Calculated properties

HISS gives O interstitial in amorphous Ga-Zn-O (Ga:Zn = 5:1) (site whose q = 0 optimized structure is a peroxide, cation distances 2.00 Å (Ga) and 2.32 Å (Zn) for one O, 1.89 and 1.93 Å (both Ga) for the other) (remark: a learned potential made the glass; not checked against measurements, and a related check on crystals missed; a single hole may be bound too weakly; one site in one model) a correlation energy U of -0.35 eV.
HSE06 (relaxed in HSE06) gives substitutional N on the O site in amorphous Ga-Zn-O (Ga:Zn = 1:1) (site-averaged) (remark: a learned potential made the glass; not checked against measurements, and a related check on crystals missed) a correlation energy U of 0.35 eV.